DFT results

According to r2SCAN+rVV10, the reaction HfCl4 → HfCl3* + Cl* (opening one of the surface's Si-O bonds) on dried amorphous SiO2, with strained, exposed Si and 1.4 free OH per nm² (1.45 nm² cell) (remark: not checked against measurements; one patch of a glass that a learned potential made; the slab has a lower form) has a reaction energy (from the separated reactants to the adsorbed products) of -2.96 eV.
At the r2SCAN+rVV10//rev-vdW-DF2 level, CHCHCHCHCH_ads → CHCHCCHCH_ads + H_ads on silicon-terminated NiSi2(111) (remark: not checked against measurements) shows a reaction energy (each species adsorbed separately) of -0.29 eV.
According to RPBE//r2SCAN+rVV10, the etch step *AgCl + *Cl → AgCl2(g) (the Ag is an adatom, and takes Cl from the terrace) on Cl-covered Ag(111) (0.9 Cl atoms per nm² on the terrace) (1.15 nm² cell) (remark: not checked against measurements) has a reaction energy (to the adsorbed products, before desorption) of 0.03 eV and a reaction energy (to the adsorbed product in its lowest form found) of -0.25 eV.
According to r2SCAN+rVV10//rev-vdW-DF2, the elementary step CH3CH(CH3)NCHCHNC(CH3)CH3* → CH3CH(CH3)NCHCHNC(CH2)CH3* + H* at the Al/Ni-terminated (110) surface of NiAl (remark: not checked against measurements) has a reaction energy (each species adsorbed separately) of -0.01 eV.
According to ωB97M-V//r2SCAN+rVV10, the reaction O-H* + ZrCl4 → O-ZrCl3* + HCl (first ligand exchange) on hydroxylated wurtzite ZnO(0001), with 5.6 bridging OH per nm² (1.08 nm² cell) (remark: not checked against measurements; the polar slab has an unscreened field) has a reaction energy (from the separated reactants to the separated products) of -2.24 eV and a reaction energy (from the separated reactants to the separated products, at the best site found) of -2.49 eV.
According to HSE06-D3(BJ)//r2SCAN+rVV10, the reaction O-H* + MoF6 → O-MoF5* + HF at a full inhibitor layer of ethanol (bound by EtOH + OH* → C2H5O* + H2O; 5.4 per nm²) on a-Al2O3 with a surface OH coverage of 7.2 per nm² (1.11 nm² cell) (remark: not checked against measurements; one patch of a glass that a learned potential made; the slab has a lower form) has a reaction energy (from the separated reactants to the separated products) of -0.32 eV.
At the optB88-vdW//rev-vdW-DF2 level, Rh(CH2CHCH2)(CO)* → Rh(CO)* + CH2CHCH2* on Si-terminated RhSi(011) (MnP type, lattice parameters b < a < c) (remark: this method puts whole depositions too far uphill) shows a reaction energy (each species adsorbed separately) of 0.31 eV.
At the r2SCAN+rVV10//rev-vdW-DF2 level, the reaction Ir(cyclo[CCH2CH2CHCHCH2CH2CH])* → Ir* + cyclo[CCH2CH2CHCHCH2CH2CH]* on Si-terminated IrSi(011) (axes b < a < c) (remark: this method puts whole depositions too far uphill) shows a reaction energy (each species adsorbed separately) of 1.66 eV.
At the optB88-vdW//rev-vdW-DF2 level, the reaction Ru(CF3C(O)CC(CF3)O)(hfac)* → Ru(hfac)* + CF3C(O)CC(CF3)O* on Ru(0001) (hfac: hexafluoroacetylacetonate) (remark: this method puts whole depositions too far uphill) shows a reaction energy (each species adsorbed separately) of 0.34 eV.
At the rev-vdW-DF2 level, CCNC(ads) → C2(ads) + CN(ads) on mixed-terminated (Al/Co) CoAl(110) (remark: not checked against measurements; the program warned about an electronic state) shows a reaction energy (each species adsorbed separately) of -0.53 eV.
At the optB88-vdW//rev-vdW-DF2 level, the surface reaction Mo(CH2CHCHCH2)(ads) + O(ads) → Mo(ads) + CH2CHCH(CH2)O(ads) on Mo(110) (remark: this method puts whole depositions too far uphill) shows a reaction energy (each species adsorbed separately) of 1.91 eV.
At the rev-vdW-DF2 level, the reaction of Al(N(CH3)2)3* with TaBr5* to form Al(N(CH3)2)3Br* and TaBr4* on Al-terminated Al3Ta(110) (remark: this method puts whole depositions too far uphill) shows a reaction energy (each species adsorbed separately) of -0.78 eV.
According to r2SCAN+rVV10//rev-vdW-DF2, the reaction SiOH* → OH* + Si* on Si-terminated Mo3Si(110) (remark: not checked against measurements) has a reaction energy (each species adsorbed separately) of 0.07 eV.
At the RPBE//rev-vdW-DF2 level, the reaction MoOI* → MoO* + I* on Si-terminated tetragonal MoSi2(112) (remark: this method puts whole depositions too far uphill) shows a reaction energy (each species adsorbed separately) of 0.14 eV.
At the RPBE//r2SCAN+rVV10 level, the reaction Si3H8(g) → SiH(SiH3)2* + H* (dissociative adsorption; SiH(SiH3)2 goes to the Ge atom and H to the Si atom) at neighbouring atoms of two dimers in one row (bare Si and bare Ge) on clean Si(001)-(2×1) (2.36 nm² cell) (remark: not checked against measurements; a state with two lone dangling bonds may have a lower, spin-polarized form) shows a reaction energy (from the separated reactants to the product) of -0.87 eV.
According to r2SCAN+rVV10//rev-vdW-DF2, the Rh(111) surface reaction between an adsorbed hfac ligand and NH3* that produces H(hfac)* and NH2* (Hhfac: hexafluoroacetylacetone (enol), hfac: hexafluoroacetylacetonate) (remark: not checked against measurements; the slab's lower magnetic state isn't used) has a reaction energy (each species adsorbed separately) of 0.19 eV.